First-principles data

the reaction Ru(Me-amd)2(CO)2* → Ru(Me-amd)2(CO)* + CO* on Ru(0001) precovered with 5.0 O per nm² (1.59 nm² cell, Me-amd: N,N'-dimethylacetamidinate) was studied in rev-vdW-DF2, where its length of the breaking Ru-C bond in the transition state equals 2.71 Å, its abs(ν_imag) at the TS, rigid slab equals 228 cm^-1, its net Bader charge of the adsorbate at the transition state equals -0.75 e and its ZPE correction to E_a,fwd equals -0.04 eV.